First-principles data

Compound  Symmetry  Method  Volume [Å³ per atom]
ErNi₄Ag  F4̄3m  PET-OMat-S (machine-learned potential)  14